Computed values

Formula & Symmetry & Case & Method & Remark & top zone-centre optical mode [cm-1] \\
\hline
cubic sodium gold oxide Na$_3$AuO & Pm$\bar{3}$m, cubic & +1% biaxial strain in the (001) plane & PBEsol & without LO-TO splitting & 382 \\
hexagonal potassium lanthanum oxide KLaO$_2$ & P6$_3$/mmc, hexagonal & - & LDA & without LO-TO splitting & 443 \\
tetragonal Hf$_4$AgCu intermetallic & P4/mmm, tetragonal & - & SevenNet-0 (machine-learned potential) & without LO-TO splitting & 149 \\
trigonal ordered Zn$_{0.5}$Hg$_{0.5}$Se$_{0.25}$Te$_{0.75}$ & P3m1, trigonal & -0.8% biaxial strain in the (10-10) plane & r2SCAN & without LO-TO splitting & 188 \\
Rh2CdHg3 & Cmmm & - & r2SCAN & without LO-TO splitting & 160 \\
TiNiGe & Pnma & - & PET-OMAD-S (machine-learned potential) & without LO-TO splitting & 311 \\
rhombohedral ordered Mg$_{0.4}$Cd$_{0.6}$S$_{0.6}$Te$_{0.4}$ & R3m, rhombohedral & +0.8% uniaxial strain along [11-20] & PBEsol & without LO-TO splitting & 361 \\
tetragonal Pt$_2$AgZn intermetallic & P4/mmm, tetragonal & at 6 GPa & SOGGA & without LO-TO splitting & 242 \\
monoclinic ordered MgScMo$_{0.5}$W$_{0.5}$O$_4$ & C2/m, monoclinic & -1.5% uniaxial strain along [010] & PBEsol & not the ground state; without LO-TO splitting & 664 \\
orthorhombic Be1 Cd1 Se1 Te1 & Pmm2, orthorhombic & +1.5% biaxial strain in the (100) plane, other dimensions held & HSE06 & without LO-TO splitting & 456 \\
Pd2CuAu & P4/mmm & - & EAM (force field) & without LO-TO splitting & 211 \\
rhombohedral ordered Mg$_{0.5}$Zn$_{0.5}$S$_{0.75}$Te$_{0.25}$ & R3m, rhombohedral & - & r2SCAN & without LO-TO splitting & 396 \\